MgCu5S3Se3 (space group P3m1) was studied in PET-MAD-S 1.6 (machine-learned potential), where its ΔH$_f$ equals -0.44 eV atom⁻¹.
Hg$_2$CrO$_4$ (space group C2/c, no. 15) was studied in DFT-PBEsol (remark: doubtful: it includes the strain energy of another functional's geometry), where its ΔH$_f$ equals -1.13 eV atom⁻¹.
ScPb$_2$TaS$_6$ (space group Fm$\bar{3}$m, no. 225) was studied in MACE-MPA-0 (machine-learned potential), where its ΔH$_f$ equals -0.79 eV atom⁻¹.
Nb$_2$CGe MAX phase was studied in DFT-r2SCAN, where its ΔH$_f$ equals -0.63 eV atom⁻¹.
InAlTe$_3$ (space group Cm, no. 8) was studied in PBE+D3(BJ), where its ΔH$_f$ equals -0.27 eV atom⁻¹.
Sc6In2CN (space group Fm-3m) was studied in DFT-PBE, where its ΔH$_f$ equals -0.92 eV atom⁻¹.
Within DFT-PBEsol, Ca$_2$TiSnO$_6$ (space group I4/m, no. 87) is found to have a ΔH$_f$ of -2.74 eV atom⁻¹.
InGa2AlSb4 (space group Cm) was studied in DFT-r2SCAN (remark: doubtful: it includes the strain energy of another functional's geometry), where its ΔH$_f$ equals -0.21 eV atom⁻¹.